First-principles data

r2SCAN ΔSCF predicts that an O atom (bonded to 1 Hf at 1.98 Å and 3 Ta at 2.06 to 2.49 Å; 1.1 Å from the defect's centre; 1.2 Å outside the electrode's outer plane) at an N vacancy (0.3 Å outside the electrode's outer plane) in a stack of amorphous HfO2 between TaN(001) electrodes with 4.8 more O per nm² (remark: atoms' shifts narrowly missed their lab check; one small model of the interface; the stack has a lower, rebuilt form; includes a wider rearrangement of the stack; atoms move off their sites) has a core-level O 1s binding-energy shift (relative to the same atom without the defect) of 0.87 eV. r2SCAN ΔSCF gives an O atom (neighbours Ga at 1.82 Å (which has 4 O), Zn at 1.95 Å (3 O), Ga at 2.07 Å (6 O); 2.59 Å from the defect) at interstitial H (charge -1; as H on metal; nearest metals Ga at 1.6 Å, Zn at 2.2 Å, Zn at 2.6 Å, Ga at 3.1 Å and Ga at 3.2 Å) in amorphous mixed oxide of indium, gallium and zinc in the atomic proportions 1:2:1 (remark: not checked against measurements; a learned potential made the glass; usually not the lowest form at this charge; includes a lasting rearrangement of the glass; without the cell's charged background, about 0.2 eV higher per unit of positive charge) a core-level O 1s binding-energy shift (relative to its element's mean in the defect-free film) of -0.47 eV. LAK ΔSCF on r2SCAN geometries gives an O atom (of a hydroxyl; neighbours Zn at 1.90 Å (which has 4 O), Zn at 2.18 Å (5 O), Zn at 2.30 Å (5 O); H at 0.972 Å; 0.97 Å from the defect) at interstitial H (charge -1; as a hydroxyl; nearest metals Zn at 2.4 Å, Zn at 2.7 Å, Zn at 2.7 Å, In at 2.8 Å and In at 2.9 Å) in amorphous In-Zn-O with In:Zn = 2:1 (remark: a learned potential made the glass; it may ionize in a larger cell; metals trap two of the electrons, and in HSE06 such forms are almost never as stable as charge +1; includes a lasting rearrangement of the glass; without the cell's charged background, about 0.2 eV higher per unit of positive charge) a core-level O 1s binding-energy shift (relative to its element's mean in the defect-free film) of 1.15 eV. HSE06 ΔSCF on r2SCAN geometries gives a Hg atom occupying a Ga lattice site (Hg_Ga) in β-gallium oxide (charge -1, on the Ga site with 6 O at 1.94 to 2.07 Å, atom: O with 2 Ga at 1.80 Å and 1 Hg at 2.19 Å, 2.2 Å from the defect) (remark: such values missed their lab check) a core-level O 1s binding-energy shift (relative to the same site in the perfect crystal) of -1.00 eV and a core-level O 1s binding-energy shift (relative to the mean over O's sites in the perfect crystal) of -0.87 eV. HSE06 ΔSCF on r2SCAN+rVV10 geometries gives an O atom (bonded to H and C; donating an H bond to O) of intact adsorbed HCOOH on hydroxylated monoclinic HfO2(001), with 7.6 bridging OH per nm² (coverage 0.95 per nm²) (remark: not checked against measurements; at best metastable, as a reacted form is lower) a core-level O 1s binding-energy shift (relative to O bonded to H and C in gaseous HCOOH) of -1.59 eV. HSE06 ΔSCF on r2SCAN geometries gives an O atom (of a hydroxyl; neighbours Zn at 2.01 Å (which has 4 O), Zn at 2.14 Å (4 O), In at 2.49 Å (6 O); H at 0.976 Å; 0.98 Å from the defect) at interstitial H (charge +1; as a hydroxyl; nearest metals Zn at 2.4 Å, Zn at 2.4 Å, Zn at 2.6 Å, Zn at 2.6 Å and In at 2.7 Å) in amorphous In-Zn-O with In:Zn = 1:5 (remark: a learned potential made the glass; without the cell's charged background, about 0.2 eV higher per unit of positive charge) a core-level O 1s binding-energy shift (relative to its element's mean in the defect-free film) of 1.95 eV. PBEsol ΔSCF on r2SCAN+rVV10 geometries predicts that an O atom (in C5H7O2; bonded to C, and to Ir of the surface; O-C 1.25 Å, O-surface Ir 2.14 Å) of the adsorbed product of the step Cu(acac)2 → Cu(acac)* + acac* on bare Ir(111) (coverage 0.98 per nm²) (remark: not checked against measurements; the product may have lower forms) has a core-level O 1s binding-energy shift (relative to O bonded to 2 H in gaseous H2O, after adding the adsorbate-free surface's work function) of -2.89 eV. r2SCAN ΔSCF predicts that an O atom (of a hydroxyl; neighbours Ga at 1.92 Å (which has 5 O), Zn at 2.17 Å (5 O), Zn at 2.31 Å (5 O); H at 0.984 Å; 0.98 Å from the defect) at interstitial H (charge -1; as a hydroxyl; nearest metals Ga at 2.5 Å, Zn at 2.5 Å, Ga at 2.5 Å, Ga at 2.5 Å and Ga at 2.7 Å) in amorphous mixed oxide of indium, gallium and zinc in the atomic proportions 1:4:1 (remark: a learned potential made the glass; metals trap two of the electrons, and in HSE06 such forms are almost never as stable as charge +1; includes a lasting rearrangement of the glass; without the cell's charged background, about 0.2 eV higher per unit of positive charge) has a core-level O 1s binding-energy shift (relative to its element's mean in the defect-free film) of 0.38 eV. r2SCAN ΔSCF on r2SCAN+rVV10 geometries gives an O atom (bonded to Si of the surface) of reacted O2 (split into O (on N) and O (on Si)) on a-Si2N2O with 1.7 NH2/nm², 3.4 OH/nm² and 3.4 NH/nm² (surface coverage 0.85 nm⁻²) (remark: not checked against measurements; one small patch, and a learned potential made the glass; the surface is metastable, as it has a lower form; other products may be lower; less sure, as electrons probably drifted into a level that the hole pulls down) a core-level O 1s binding-energy shift (relative to O bonded to 2 H in gaseous H2O) of -5.32 eV and a final-state (screening) part of the O 1s shift (relative to O bonded to 2 H in gaseous H2O) of -4.84 eV. r2SCAN ΔSCF on r2SCAN+rVV10 geometries gives an O atom (bonded to C, and to Zn of the surface; O-C 1.30 Å, O-surface Zn 2.07 Å) of intact adsorbed Mo(CO)6 on hydroxylated wz-ZnO(0001) (5.6 μ-OH nm⁻²) (surface coverage 0.92 nm⁻²) (remark: not checked against measurements; the slab has an unscreened polarization field; a bond of the surface opens) a core-level O 1s binding-energy shift (relative to O bonded to C in gaseous hexacarbonylmolybdenum) of -5.81 eV, an initial-state part of the O 1s shift (relative to O bonded to C in gaseous hexacarbonylmolybdenum) of -4.43 eV and a final-state (screening) part of the O 1s shift (relative to O bonded to C in gaseous hexacarbonylmolybdenum) of -1.38 eV. r2SCAN ΔSCF on HSE06 geometries predicts that an O atom (bonded to 2 Al at 1.73 to 1.74 Å with an angle of 138°; 4.9 Å from the defect's centre; 1.8 Å into the amorphous Al2O3 from the interface) at an O vacancy (charge +2; 2.8 Å into the amorphous In3GaZn2O8 from the interface) in a stack of amorphous In3GaZn2O8 with an amorphous Al2O3 overlayer (remark: atoms' shifts narrowly missed their lab check; one small model of the interface; includes a wider rearrangement of the stack; atoms move off their sites) has a core-level O 1s binding-energy shift (relative to the mean line inside the amorphous Al2O3 without the defect) of -0.45 eV. r2SCAN ΔSCF gives an O atom (of a hydroxyl; neighbours Ga at 2.00 Å (which has 5 O), In at 2.13 Å (5 O), In at 2.47 Å (5 O); H at 1.000 Å; 1.0 Å from the defect) at interstitial H (charge +1; as a hydroxyl; nearest metals Zn at 2.5 Å, Ga at 2.5 Å, Zn at 2.5 Å, In at 2.7 Å and In at 2.7 Å) in amorphous mixed oxide of indium, gallium and zinc in the atomic proportions 2:1:2 (remark: a learned potential made the glass; includes a lasting rearrangement of the glass; without the cell's charged background, about 0.2 eV higher per unit of positive charge) a core-level O 1s binding-energy shift (relative to its element's mean in the defect-free film) of 0.98 eV. HSE06 ΔSCF predicts that an O atom (bonded to 1 Si at 1.64 Å and 1 Al at 1.91 Å with an angle of 123°; bonded to the added Si; 0.4 Å into the amorphous Al2O3 from the interface) at a Ga dangling bond (backed by two As and one O) with Si in place of the Ga (charge +1; spin moment 1 μB; 0.5 Å into the In0.5Ga0.5As from the interface) in a stack of Al2O3/cation-terminated In0.5Ga0.5As(001) (remark: atoms' shifts narrowly missed their lab check; one small model of the interface; the alloy is an ordered stand-in; the mean of any spin-split line; the defect has rebonded away from its first site) has a core-level O 1s binding-energy shift (relative to the mean line inside the amorphous Al2O3 without the defect) of 0.29 eV. HSE06 ΔSCF on r2SCAN geometries predicts that Ca on Y's site next to a vacancy of O in cubic Y2O3 (Ia-3) (charge +1, on the Y site with 6 O at 2.28 Å, atom: O with 3 Y at 2.24 to 2.29 Å and 1 Ca at 2.33 Å, 2.3 Å from the defect) (remark: such values missed their lab check) has a core-level O 1s binding-energy shift (relative to the perfect crystal) of 0.22 eV. r2SCAN ΔSCF on HSE06 geometries predicts that an O atom (bonded to 1 Al at 1.86 Å and 2 Zr at 2.09 to 2.14 Å; 0.3 Å from the defect's centre; 0.1 Å into the amorphous ZrO2 from the interface) at an O vacancy (charge +2; 0.1 Å into the amorphous Al2O3 from the interface) in a stack of amorphous Al2O3 with an amorphous ZrO2 overlayer (remark: atoms' shifts narrowly missed their lab check; one small model of the interface; includes a wider rearrangement of the stack; atoms move off their sites; the defect has rebonded away from its first site) has a core-level O 1s binding-energy shift (relative to the mean line inside the amorphous ZrO2 without the defect) of 0.98 eV. LAK ΔSCF on r2SCAN geometries predicts that an O atom (of a hydroxyl; neighbours Ga at 1.92 Å (which has 4 O), In at 2.17 Å (6 O), In at 2.46 Å (6 O); H at 0.998 Å; 1.0 Å from the defect) at interstitial H (charge +1; as a hydroxyl; nearest metals Ga at 2.5 Å, In at 2.6 Å, Ga at 2.6 Å, In at 2.7 Å and In at 2.8 Å) in amorphous mixed oxide of indium, gallium and zinc in the atomic proportions 3:2:1 (remark: a learned potential made the glass; without the cell's charged background, about 0.2 eV higher per unit of positive charge) has a core-level O 1s binding-energy shift (relative to its element's mean in the defect-free film) of 1.57 eV. r2SCAN ΔSCF gives an O atom (neighbours Ga at 1.87 Å (which has 4 O), Ga at 1.90 Å (4 O), Ga at 1.91 Å (4 O); 2.51 Å from the defect) at an O vacancy (charge 0; the missing O was bonded to 2 Ga and 1 Zn; nearest metals Ga at 1.6 Å, Zn at 1.8 Å, Ga at 2.3 Å, Ga at 2.5 Å and Zn at 3.4 Å) in amorphous Ga-Zn-O with Ga:Zn = 2:1 (remark: not checked against measurements; a learned potential made the glass) a core-level O 1s binding-energy shift (relative to its element's mean in the defect-free film) of 0.84 eV. LAK ΔSCF on r2SCAN geometries gives an O atom (neighbours Ga at 1.91 Å (which has 4 O), Ga at 1.92 Å (4 O), Ga at 1.95 Å (5 O); 1.63 Å from the defect) at an O vacancy (charge +2; the missing O was bonded to 2 Ga and 1 Zn; nearest metals Ga at 1.8 Å, Zn at 2.4 Å, Ga at 2.5 Å, Ga at 3.2 Å and Ga at 3.5 Å) in amorphous Ga-Zn-O with Ga:Zn = 5:1 (remark: not checked against measurements; a learned potential made the glass; without the cell's charged background, about 0.2 eV higher per unit of positive charge) a core-level O 1s binding-energy shift (relative to its element's mean in the defect-free film) of 0.53 eV. LAK ΔSCF on r2SCAN geometries gives an O atom (bonded to 1 Ti at 1.85 Å and 2 Al at 1.98 to 2.00 Å; bonded to the added Ti; 3.9 Å into the amorphous Al2O3 from the electrode's outer plane) at Ti on Al's site (2.2 Å into the amorphous Al2O3 from the electrode's outer plane) in a stack of TiN(001)/amorphous Al2O3/TiN(001) with an excess of 5.2 O atoms nm⁻² (remark: atoms' shifts narrowly missed their lab check; one small model of the interface; the stack has a lower, rebuilt form) a core-level O 1s binding-energy shift (relative to the same atom without the defect) of 0.18 eV. HSE06 ΔSCF on r2SCAN geometries gives an O atom (neighbours Ga at 1.84 Å (which has 5 O), Zn at 1.88 Å (4 O), Zn at 1.94 Å (4 O); 2.76 Å from the defect) at an O vacancy holding one H (charge +1; as H on metal; the missing O was bonded to 1 In, 1 Ga and 1 Zn; nearest metals Zn at 1.9 Å, In at 2.2 Å, In at 3.0 Å, Zn at 3.1 Å and Zn at 3.1 Å) in amorphous In-Ga-Zn oxide (In:Ga:Zn = 2:1:3) (remark: not checked against measurements; a learned potential made the glass; includes a lasting rearrangement of the glass; without the cell's charged background, about 0.2 eV higher per unit of positive charge) a core-level O 1s binding-energy shift (relative to its element's mean in the defect-free film) of -0.80 eV. r2SCAN ΔSCF gives an O atom (neighbours Ga at 1.92 Å (which has 4 O), Ga at 1.95 Å (4 O), Ga at 2.03 Å (5 O), In at 2.59 Å (6 O); 3.77 Å from the defect) at interstitial H (charge -1; as H on metal; nearest metals Ga at 1.5 Å, In at 2.7 Å, Ga at 2.8 Å, Ga at 3.5 Å and Ga at 3.6 Å) in amorphous In-Ga-O with In:Ga = 1:2 (remark: not checked against measurements; a learned potential made the glass; usually not the lowest form at this charge; includes a lasting rearrangement of the glass; without the cell's charged background, about 0.2 eV higher per unit of positive charge) a core-level O 1s binding-energy shift (relative to its element's mean in the defect-free film) of 0.79 eV. r2SCAN ΔSCF predicts that an O atom (neighbours Ga at 1.86 Å (which has 5 O), In at 2.19 Å (6 O), In at 2.23 Å (4 O), In at 2.24 Å (6 O); 3.26 Å from the defect) at an O vacancy holding one H (charge -1; as H on metal; the missing O was bonded to 4 In; nearest metals In at 2.0 Å, In at 2.3 Å, In at 2.3 Å, In at 2.3 Å and In at 3.6 Å) in amorphous In-Ga-O with In:Ga = 3:1 (remark: not checked against measurements; a learned potential made the glass; it may ionize in a larger cell; metals trap two of the electrons, and in HSE06 such forms are almost never as stable as charge +1; without the cell's charged background, about 0.2 eV higher per unit of positive charge) has a core-level O 1s binding-energy shift (relative to its element's mean in the defect-free film) of -0.60 eV. PBEsol ΔSCF on HSE06 geometries gives an O atom (bonded to 3 Al at 1.81 to 2.02 Å; 4.3 Å from the defect's centre; 5.2 Å into the amorphous Al2O3 from the interface) at an O vacancy (charge +2; 5.1 Å into the amorphous Al2O3 from the interface) in a stack of amorphous Al2O3 on amorphous InGaZn4O7 (remark: atoms' shifts narrowly missed their lab check; one small model of the interface; includes a wider rearrangement of the stack) a core-level O 1s binding-energy shift (relative to the mean line inside the amorphous Al2O3 without the defect) of 0.69 eV, an initial-state part of the O 1s shift (relative to the mean line inside the amorphous Al2O3 without the defect) of 0.89 eV and a final-state (screening) part of the O 1s shift (relative to the mean line inside the amorphous Al2O3 without the defect) of -0.20 eV. r2SCAN ΔSCF on HSE06 geometries predicts that an O atom (bonded to 3 Si at 1.70 to 1.83 Å; 4.1 Å from the defect's centre; 2.0 Å into the amorphous SiO2 from the interface) at an O vacancy (charge +2; 3.1 Å into the amorphous SiO2 from the interface) in a stack of amorphous SiO2 with an amorphous Al2O3 overlayer (remark: atoms' shifts narrowly missed their lab check; one small model of the interface; atoms move off their sites) has a core-level O 1s binding-energy shift (relative to the same atom without the defect) of 2.51 eV. PBEsol ΔSCF on HSE06 geometries gives an O atom (bonded to 1 Si at 1.62 Å and 1 Hf at 1.98 Å with an angle of 130°; 2.4 Å from the defect's centre; 1.5 Å into the amorphous SiO2 from the interface) at interstitial H (charge -1; 1.5 Å into the amorphous SiO2 from the interface) in a stack of amorphous HfO2 on amorphous SiO2 (remark: atoms' shifts narrowly missed their lab check; one small model of the interface) a core-level O 1s binding-energy shift (relative to the same atom without the defect) of -2.35 eV, an initial-state part of the O 1s shift (relative to the same atom without the defect) of -2.15 eV and a final-state (screening) part of the O 1s shift (relative to the same atom without the defect) of -0.20 eV. HSE06 ΔSCF gives an O atom (bonded to 1 H at 0.97 Å, 1 Si at 1.69 Å and 1 Ga at 1.95 Å; bonded to the added H; 2.9 Å into the amorphous SiO2 from the interface at the N face (000-1) of GaN) at interstitial H (charge +1; 3.4 Å into the amorphous SiO2 from the interface at the N face (000-1) of GaN) in a stack of GaN with SiO2 films on its polar faces (remark: atoms' shifts narrowly missed their lab check; one small model of the interface) a core-level O 1s binding-energy shift (relative to the same atom without the defect) of 3.87 eV. HSE06 ΔSCF gives an O atom (bonded to 1 Si at 1.61 Å and 1 Zr at 1.94 Å with an angle of 136°; 2.8 Å from the defect's centre; 0.4 Å into the amorphous SiO2 from the interface) at an O vacancy (charge 0; 0.3 Å into the amorphous Hf0.5Zr0.5O2 from the interface) in a stack of amorphous SiO2 with an amorphous Hf0.5Zr0.5O2 overlayer (remark: atoms' shifts narrowly missed their lab check; one small model of the interface; includes this model's interface dipole) a core-level O 1s binding-energy shift (relative to the mean line inside the amorphous Hf0.5Zr0.5O2 without the defect) of 0.14 eV. r2SCAN ΔSCF gives an O atom (of a hydroxyl; neighbours Ga at 1.93 Å (which has 4 O), Zn at 2.09 Å (4 O); H at 0.971 Å; 0.97 Å from the defect) at interstitial H (charge +1; as a hydroxyl; nearest metals Ga at 2.5 Å, Zn at 2.6 Å, In at 3.0 Å, Zn at 3.0 Å and Zn at 3.1 Å) in amorphous mixed oxide of indium, gallium and zinc in the atomic proportions 1:3:6 (remark: a learned potential made the glass; without the cell's charged background, about 0.2 eV higher per unit of positive charge) a core-level O 1s binding-energy shift (relative to its element's mean in the defect-free film) of 2.09 eV. r2SCAN ΔSCF predicts that an O atom (neighbours Zn at 2.03 Å (which has 5 O), In at 2.06 Å (5 O), In at 2.14 Å (5 O), In at 2.34 Å (6 O)) in amorphous mixed oxide of indium, gallium and zinc in the atomic proportions 5:1:6 (defect-free, melt-quenched sample 5) (remark: not checked against measurements; a learned potential made the glass) has a core-level O 1s binding-energy shift (relative to its element's mean in the defect-free film) of 0.07 eV. PBEsol ΔSCF on HSE06+D3(BJ) geometries gives an O atom (bonded to 3 Hf at 1.97 to 2.20 Å; 2.1 Å from the defect's centre; 3.3 Å into the amorphous HfO2 from the interface) at an O vacancy (charge 0; 4.2 Å into the amorphous HfO2 from the interface) in a stack of a-HfO2 on monolayer MoS2 (remark: atoms' shifts narrowly missed their lab check; one small model of the interface) a core-level O 1s binding-energy shift (relative to the same atom without the defect) of 0.37 eV, an initial-state part of the O 1s shift (relative to the same atom without the defect) of 0.48 eV and a final-state (screening) part of the O 1s shift (relative to the same atom without the defect) of -0.11 eV. PBEsol ΔSCF on r2SCAN geometries predicts that a Tc atom occupying a Mg lattice site (Tc_Mg) in B1 magnesium oxide (charge -1, atom: O with 5 Mg at 1.98 to 2.08 Å and 1 Tc at 2.25 Å, 2.2 Å from the defect) (remark: such values missed their lab check) has a core-level O 1s binding-energy shift (relative to the perfect crystal) of -0.57 eV. PBEsol ΔSCF on r2SCAN geometries predicts that an O atom (bonded to 1 Si at 1.66 Å and 3 W at 2.12 to 2.34 Å; 2.8 Å from the defect's centre; 1.5 Å outside the electrode's outer plane) at interstitial O (1.2 Å outside the electrode's outer plane) in a stack of amorphous SiO2 between W(110) electrodes with 1.8 more O per nm² (remark: atoms' shifts narrowly missed their lab check; one small model of the interface; the stack has a lower, rebuilt form; the shift's zero is unsure by a few tenths of an eV) has a core-level O 1s binding-energy shift (relative to the mean line 3 to 5.5 Å from the metal in the amorphous SiO2 without the defect) of -0.53 eV, an initial-state part of the O 1s shift (relative to the mean line 3 to 5.5 Å from the metal in the amorphous SiO2 without the defect) of 1.02 eV and a final-state (screening) part of the O 1s shift (relative to the mean line 3 to 5.5 Å from the metal in the amorphous SiO2 without the defect) of -1.55 eV.